Al2O3/InAs(001) stack (In-terminated substrate), O atom (bonded to 1 Al at 1.76 Å and 2 In at 2.10 to 2.23 Å; 0.1 Å into the amorphous Al2O3 from the interface) in a stack | PBEsol ΔSCF on HSE06 geometries (remark: atoms' shifts narrowly missed their lab check; one small model of the interface) | core-level O 1s binding-energy shift (relative to the mean line inside the amorphous Al2O3): -0.92 eV | initial-state part of the O 1s shift (relative to the mean line inside the amorphous Al2O3): 0.41 eV | final-state (screening) part of the O 1s shift (relative to the mean line inside the amorphous Al2O3): -1.33 eV
single Ag atom on unsupported 1H-phase MoSe2 monolayer with one substitutional O at an upper-face Se site | rev-vdW-DF2 on r2SCAN+rVV10 geometries (remark: the same calculation in r2SCAN+rVV10 missed its lab check) | binding energy (at its deepest site, against the free atom, positive if bound): 0.74 eV | energy relative to the free atom (at the transition state for passing through): 3.26 eV | energy relative to an adatom on the pristine sheet (at its deepest site): -0.04 eV | energy relative to an adatom on the pristine sheet (at the transition state for passing through): 3.96 eV
interstitial hydrogen in amorphous indium gallium zinc oxide (In:Ga:Zn = 4:2:3), 168-atom cell, configuration 4, Fermi energy at the conduction band edge, ½H2 reference | r2SCAN (remark: a learned potential made the glass; not checked against measurements; includes a lasting rearrangement of the glass) | formation energy at the most stable site (charge -1, as a hydroxyl beside two trapped electrons): 0.45 eV
H transfer from adsorbed N2H4 to adsorbed acac, giving Hacac* + NH2NH*, on Ru(10-11), Hacac: acetylacetone (enol), acac: acetylacetonate | harmonic transition-state theory on RPBE//rev-vdW-DF2 (remark: the barrier may be too low, as DFT didn't follow the whole path) | log10 of the forward rate constant in s⁻¹ (200 °C, per site at unit coverages): 3.8 | log10 of the forward rate constant in s⁻¹ (300 °C, per site at unit coverages): 5.4 | log10 of the forward rate constant in s⁻¹ (400 °C, per site at unit coverages): 6.5 | log10 of the backward rate constant in s⁻¹ (300 °C, per site at unit coverages): 5.6
Si substituted at the Ti position in non-crystalline Ti42C17N41, averaged over sites | r2SCAN (remark: not checked against measurements; a learned potential made the glass; some hops end in hardly any well; some hops differ from the host atom's; sites were chosen for an easy hop of the host's atom) | activation energy of the vacancy hop relative to Ti's own (barrier difference less binding): -0.39 eV
rhombohedral (R3m) InGaZnO4 in which 6.25% of the Ga is replaced by Sb ([Sb] = 7.7×10²⁰ cm⁻³), layered Ga/Zn ordering, periodically repeated neutral impurities, r2SCAN lattice of the pure host crystal, spin-orbit coupling not included | r2SCAN (remark: not checked against measurements) | calculated mean energy of the impurity band in the gap (above the valence band edge): 1.57 eV | calculated bottom of the impurity band in the gap (above the valence band edge): 1.20 eV | calculated top of the impurity band in the gap (above the valence band edge): 1.65 eV | filling of the impurity band in the gap: 100 % | share on Sb of the impurity band in the gap: 28 % | share on Sb's neighbors of the impurity band in the gap: 44 %
gas-phase dissociative electron attachment e⁻ + CoCp(CO)(N2) → CoCp(N2)⁻ + CO | B2GP-PLYP-D3(BJ)//ωB97X-D3(BJ) (remark: not checked against measurements; the double hybrid and the other functionals disagree; a ground state's spin is unsure) | thermochemical threshold energy at 0 K: 1.92 eV
amorphous SiO2 with 4.1 OH/nm², reaction O-H* + InCp → O-In* + CpH (InCp = (cyclopentadienyl)indium), in-plane cell area 1.45 nm² | optB88-vdW//r2SCAN+rVV10 (remark: not checked against measurements; one patch of a glass that a learned potential made; the slab has a lower form) | reaction energy (from the separated reactants to the adsorbed products): -0.84 eV | reaction energy (from the separated reactants to the separated products): -0.17 eV | desorption energy of the gaseous product: 0.67 eV